Calculated properties

HfSnS4, sheet; TASK; electron affinity χ: 5.32 eV
Ca-Sc-Ta-Ir compound CaScTaIr2, thin film exposing the (100) face, thickness ≈ 9 Å, Rh substituted for the outermost Ir; DFT-PBEsol; theoretical band gap: 0.00 eV
Fe5O8 in C2/m; DFT-r2SCAN; atomic volume: 9.9 A^3/atom
brookite TiO2 in Pbca, (010) surface, 4.6 Å film; DFT-r2SCAN; surface energy: 0.94 J/m^2; vs measured: TiO2 (brookite, Pbca): mean surface energy 1 J/m² (calorimetry)
MgCu2SiS4 in I-42m, (100) surface, 13.4 Å film; MS1; electron affinity χ: 4.29 eV
thallium copper bismuth chloride (TlCuBiCl6) in C2, monoclinic, (1 0 0) face, 3.5 Å thick; r2SCAN+rVV10; total magnetic moment per atom: 0.11 μ_B/atom
Pt2SSe7Sn2 in Cm, monoclinic; PET-OMat-S (machine-learned potential) (remark: doubtful: it includes the strain energy of another functional's geometry); formation energy from the elements: -0.38 eV atom⁻¹
Cd2HgSe2Te2Zn in Cm, monoclinic; DFT-HSE06 (remark: doubtful: it includes the strain energy of another functional's geometry); ΔH_mix relative to CdZnSeTe (R3m) and CdHgSeTe (R3m): -1.766 meV per atom
Sc-Au-Zn-In compound ScAuZnIn in F-43m, cubic, Ga at the Zn position, 1/8 substitution; PET-MAD-S 1.6 (machine-learned potential); substitutional energy: 0.21 eV
MgHf2C in P63/mmc, neutral Mg vacancy, 32-atom cell, from the pure elements; DFT-r2SCAN; defect formation energy: 2.08 eV
CoPdRu2Si6W2 in Fmm2, orthorhombic; DFT-PBEsol; formation energy from the elements: -0.23 eV atom⁻¹
Ag-Cu compound AgCu5 in Cmmm, orthorhombic; EAM (force field); lowest q = 0 optical phonon frequency ν_opt (minus sign if imaginary): 117.2 cm^-1
BaO6ScSrTi in F-43m, cubic; OFR2 (remark: doubtful: the cell and its end members may not have kept one structure); ΔH_mix relative to Ba2ScTiO6 (Fm-3m) and Sr2ScTiO6 (Fm-3m): 4.612 meV per atom
CoAu3Ni3 in Imm2; HISS; total magnetic moment per atom: 0.73 μ_B/atom
nickel zinc carbide (Ni6Zn2C) in Fm-3m, cubic, (1 1 1) face, 8.3 Å thick; r2SCAN+rVV10 (remark: doubtful); D(E) averaged from about 0.2 eV below to about 0.2 eV above EF: 0.645 states/eV per atom
iron cobalt boride (Fe5Co3B8) in Pm, monoclinic, neutral vacancy on the Fe sublattice (site 3 of 5), supercell size: 32 atoms; PBEsol+DMFT; largest local d moment surviving at long times in the paramagnet: 0.805 Bohr magnetons; largest instantaneous d-shell magnetic moment: 1.858 Bohr magnetons
Cd3Se2Te in Cc, monoclinic, (0 1 0) face, 3.8 Å thick; DFT-HSE06; theoretical band gap: 2.54 eV
V-Ni compound VNi, thin film exposing the (110) face, t_film ≈ 9 Å, surface ∥ parent {100}_cubic; TASK; D(E) averaged from about 0.2 eV below to about 0.2 eV above EF: 1.133 states/eV per atom
scandium titanium phosphide (ScTi3P2) in I4mm, tetragonal; PET-OMAD-S (machine-learned potential); atomic volume: 15.2 A^3/atom
Cr-Pd compound CrPd3 in Fmmm, orthorhombic, neutral vacancy on the Pd sublattice (site 1 of 3), supercell size: 32 atoms; HSEsol; D(E) averaged from about 0.4 eV below to about 0.4 eV above EF: 0.548 states/eV per atom; spin polarization ratio near the Fermi energy: -18.51 %; net spin magnetic moment per cell: 2.041 Bohr magnetons; largest atomic spin magnetic moment: 3.710 Bohr magnetons
calcium vanadium oxide (Ca2VO4), thin film exposing the (010) face, ~14 Å thick, indexed on the ordered crystal's axes, outermost Ca replaced by Mg; DFT-HSE06; largest atomic spin magnetic moment: 0.877 Bohr magnetons
wolframite-type MgWO4 in P2/c, V substituting for Mg, 1 in 4; LDA+U; net spin magnetic moment per cell: 3 Bohr magnetons; largest atomic spin magnetic moment: 2.456 Bohr magnetons
scheelite zirconium germanate, Fe at the Ge position, 1/8 substitution; r2SCAN+rVV10; substitutional energy: 2.10 eV
Ca2MgS2Te in Immm, orthorhombic; DFT-PBEsol; strong optical absorption onset E_onset at 10 μm⁻¹: 2.992 eV; spectral reflectance at 589 nm: 23.90 %; refractive index n (λ = 589 nm): 2.913; optical constant k at λ = 589 nm: 0.031; refractive index n (λ = 193 nm): 2.088; optical constant k at λ = 193 nm: 2.343
Hf-Pd-Ni-Al compound Hf3PdNi2Al3 in P-62m, hexagonal, Co at the Ni position, doped with 25% cobalt; DFT-r2SCAN; a-axis lattice constant: 6.990 Å; c: 3.413 Å; average distance from the dopant site to its 9 nearest neighbors: 2.658 Å; ΔV_atom/V_atom: -0.362 %
potassium sodium iodide (K3Na2I5) in Immm, orthorhombic, Te at the I position (next to 4 K and 2 Na), 1/15 substitution; GW (G0W0 from r2SCAN); theoretical ε(lowest unoccupied) − ε(highest occupied): 2.611 eV
Ag2Cr2S6Si in C2/m, monoclinic; MS1 (remark: not the ground state; doubtful: it includes the strain energy of another functional's geometry); formation energy from the elements: -0.62 eV atom⁻¹
vanadium nickel germanide (VNiGe) in P2_1/m, monoclinic, (0 1 0) face, 12.1 Å thick; DFT (LDA) (remark: doubtful: it includes the strain energy of another functional's geometry); surface energy: 2.43 J/m^2
Nb2Ni2GeSi in P4mm, Ta substituting for Nb (next to 4 Ge, 4 Nb, 4 Ni and 1 Si), 1 in 8; DFT-r2SCAN; a-axis lattice constant: 3.584 Å; c: 6.468 Å; average distance from the dopant site to its 13 nearest neighbors: 2.906 Å; ΔV_atom/V_atom: -0.144 %
vanadium tungsten molybdenum telluride (V2WMoTe8) in P3m1, trigonal, neutral vacancy on the Te sublattice (site 7 of 8), supercell size: 48 atoms, reference: pure elements; DFT-r2SCAN (remark: doubtful: it includes the strain energy of another functional's geometry); defect formation energy: 1.32 eV
gold tin antimonide (Au3Sn2Sb2) in C2/m, monoclinic; r2SCAN+SOC; D(E) averaged from about 0.4 eV below to about 0.4 eV above EF: 0.400 states/eV per atom
tantalum boride (Ta3B4) in Immm, orthorhombic, Pd at the Ta position (7-fold site), 1/15 substitution; HSEsol; D(E) averaged from about 0.4 eV below to about 0.4 eV above EF: 0.194 states/eV per atom